Calculated properties

With r2SCAN+rVV10, we obtain for the band of the Si-O stretch of OH bonded to Si (mixed with the bend of OH bonded to Si; motion of the slab's own bonds; the lower in wavenumber of 2 such; one mode per cell) at the reacting site before the step Ga-O-H* + HfCl4 → Ga-O-HfCl3* + HCl (earlier: GaMe3 binds at O-H and loses Me as CH4, then H2O replaces the grafted group's Me with OH, releasing CH4 (twice)) on α-cristobalite SiO2(101) with 4.9 single silanols per nm² (1.6 nm² cell) (remark: such values missed their lab check in r2SCAN+rVV10) a band position (harmonic approximation) of 897 cm-1. With PBEsol ΔSCF on r2SCAN+rVV10 geometries, we obtain for an N atom (in C4H13N2Si; bonded to 2 C and Si, and to Al of the surface) of the adsorbed product of the step O-H* + SiH(NMe2)3 → O-SiH(NMe2)2* + HNMe2 on chlorinated α-Al2O3(0001), with 5.1 terminal Cl and 5.1 bridging OH per nm² (coverage 0.73 per nm²) (remark: not checked against measurements; the product may have lower forms) a N 1s BE shift relative to N coordinated to 2 C and one Si in tris(dimethylamino)silane (TDMAS) vapor of 2.79 eV. With optB88-vdW//rev-vdW-DF2, we obtain for AlH3(N(CH3)3) adsorbed on Al/Ir-terminated IrAl(110) precovered with 6.8 Cl per nm² (A = 1.02 nm²) (remark: the same calculation in rev-vdW-DF2 missed its lab check on clean surfaces; it may split as it lands) an E_ads (negative if bound) of -3.22 eV and an E_ads − E_ads(clean surface), positive if weaker of 0.27 eV. With B3LYP-D4/C-PCM, we obtain for the second transition state in the aqueous cleavage of the Ge-Ge bond of Ge(OH)3-GeH3 (a cluster model of germanium) by F⁻ with NH4⁺ (3 further explicit waters, etchant at 1 mol/L, its parts already together, associative path; at this point: Ge-Ge breaks) a Ge-Ge bond distance (bond to the leaving group) of 3.621 Å and an imag. freq. (abs. value) of 45 cm-1. With DD-r2SCAN, we obtain for Sc on Hf's site next to W on Hf's site in monoclinic HfO2 [P21/c] (in its lowest form at each charge) (remark: the supercell may bias an open shell's anisotropy; not checked against measurements) a lowest principal value of the force dipole tensor at defect charge q = 0 (positive when it dilates the crystal) of -8.6 eV, an intermediate principal elastic dipole component, charge 0 (sign convention: positive = expansive) of -6.1 eV and a largest principal value of the elastic dipole tensor in charge state 0 (positive for lattice expansion) of -4.3 eV. With harmonic transition-state theory on r2SCAN+rVV10//rev-vdW-DF2, we obtain for the reaction Rh(CO)2* → Rh(CO)* + CO* on Al/Rh-terminated RhAl(110) precovered with 5.9 Al(CH3) per nm² (1.01 nm² cell) (remark: the same calculation in rev-vdW-DF2 missed its lab check on clean surfaces' barriers; the saddle has no imaginary mode on a rigid slab) a log10 kf(200 °C) in s⁻¹ of 7.9, a log10 kf(300 °C) in s⁻¹ of 8.8 and a log10 kf(400 °C) in s⁻¹ of 9.4. With rev-vdW-DF2, we obtain for the reaction Si2H6* → 2 SiH3* on Ni/Si-terminated NiSi(111) precovered with 1.9 dmap per nm² (1.54 nm² cell, dmap: 1-dimethylamino-2-propoxide) (remark: this method missed its lab check on clean surfaces' barriers; the layer has a lower arrangement that the search missed) a reverse activation barrier from the separately adsorbed products of 1.91 eV and an energy of the activated complex relative to the reactant in the gas phase of 0.05 eV. Calculations on EtOH adsorbed on hydroxylated monoclinic ZrO2(-111), with 2.3 terminal OH, 2.3 bridging OH and 2.3 H2O per nm² (coverage 0.75 per nm², intact) with r2SCAN+rVV10 yield a d_min(O_ads-Zr_surf) of 2.31 Å, a maximum change in C–O bond length upon adsorption of 0.013 Å and a maximum change in O–H bond length upon adsorption of 0.011 Å. Calculations on the recoil ejection of H from the surface of Ge(111):H (1 H on each outermost Ge) (single recoil event of 3.255 eV, outermost H knocked outward at 0° to the surface normal, 1 H-Ge bond to the substrate, 1.25 nm² supercell at 0 K) with r2SCAN molecular dynamics yield a F_restoring on H at t = 2.29 fs of 2.66 eV/Å, a F_restoring on H at t = 5.38 fs of 2.06 eV/Å, a F_restoring on H at t = 10.11 fs of 0.64 eV/Å and a F_restoring on H at t = 15.75 fs of 0.30 eV/Å. Calculations on interstitial hydrogen close to the interface of SiO₂ with the (112̄0) face of 4H-SiC (4H-SiC side of interface 1, 1.5 Å deep, C_1Si_1 in the +1 state, Si_2 in the -1 state) with HISS (remark: one site in one model; the same calculation in HSE06 missed its lab check) yield an effective correlation energy U_eff at charge state 0 of -0.07 eV. With HSE06 on r2SCAN+rVV10 geometries, we obtain for a Pca2_1 Hf₀.₅Zr₀.₅O₂ (100) slab in vacuum (6 cation layers) (Ps along c, interleaved Hf and Zr atomic layers, double-sided HCl adsorption, 2 per side per 26 Å² cell) (remark: not checked against measurements; the bare film is only metastable; sensitive to the arrangement of H) an ionization potential change ΔI compared with the bare slab (bulk valence band top to vacuum level, both faces averaged) of 0.94 eV. Calculations on the Sb_Si-Fᵢ complex in diamond cubic Si (N↑ − N↓ equivalent to 0 μB at q = +2 and 1 μB at q = +1) with HSE06 (remark: one charge is never the lowest (negative U); the pair isn't bound at some charges; such energies were too low in their lab check) yield a vertical defect-to-conduction-band transition energy, initial charge +1 of 0.62 eV and a vertical luminescence energy for valence-band hole capture, initial defect charge +1 of 0.53 eV. Calculations on Cᵢ migration in NbSi₂ [P6₂22, No. 180] (along the fastest axis, parallel to the (001) plane, CH₄ and H₂ partial pressures of 1 bar each, dilute-solution approximation, compound formation neglected) with r2SCAN+rVV10 + harmonic transition-state theory on rescaled r2SCAN geometries and vibrations (remark: not checked against measurements) yield a log₁₀ of the permeability Φ (atoms m⁻¹ s⁻¹) at 100 °C of -36.0, a log₁₀ of the permeability Φ (atoms m⁻¹ s⁻¹) at 400 °C of -7.6 and a log₁₀ of the permeability Φ (atoms m⁻¹ s⁻¹) at 800 °C of 5.8. Calculations on the gas-phase oxidative addition Rh(hfac)(CO)2 + HCl → RhH(hfac)Cl(CO)2 (hfac: hexafluoroacetylacetonate) with transition-state theory with Eckart tunneling on PW6B95-D3(BJ)//ωB97X-D3(BJ) (remark: the same calculation in ωB97M-V missed its lab check on rates; may be far slower at low pressure) yield a base-10 logarithm of the limiting high-pressure rate constant k∞ in cm³ molecule⁻¹ s⁻¹ at 100 °C of -26.7, a base-10 logarithm of the limiting high-pressure rate constant k∞ in cm³ molecule⁻¹ s⁻¹ at 200 °C of -23.8, a base-10 logarithm of the limiting high-pressure rate constant k∞ in cm³ molecule⁻¹ s⁻¹ at 300 °C of -21.9 and a base-10 logarithm of the limiting high-pressure rate constant k∞ in cm³ molecule⁻¹ s⁻¹ at 400 °C of -20.6. Calculations on the N_O-v_O complex in beta-Ga₂O₃ (4-fold Ga-coordinated O site (mean distance 2.01 Å) and 3-fold Ga-coordinated O site (mean distance 1.87 Å), total magnetic moment 0 μB for q = +3 and 1 μB for q = +2) with HSE06 (remark: a lower electronic state was found; the pair isn't bound at some charges; from an extrapolated curve; such barriers missed their lab check, and real ones can be far lower) yield a classical barrier for electron capture at charge state +3 (configuration-coordinate diagram) of 0.04 eV and a non-radiative electron-capture barrier by Marcus theory, starting from charge state +3 of 0.00 eV. Calculations on an O atom (neighbours Zn at 2.02 Å (which has 4 O), In at 2.10 Å (5 O), In at 2.25 Å (6 O), In at 2.28 Å (6 O); 2.65 Å from the defect) at an O vacancy holding one H (charge +1; as H on metal; the missing O was bonded to 3 In and 1 Zn; nearest metals In at 2.0 Å, Zn at 2.2 Å, In at 2.2 Å, In at 2.7 Å and Zn at 3.3 Å) in amorphous indium-zinc oxide (2:1 In:Zn) with LAK on r2SCAN geometries (remark: such values missed their lab check; a learned potential made the glass) yield a ¹⁷O C_Q of 2.56 MHz and an electric field gradient asymmetry parameter of 0.68.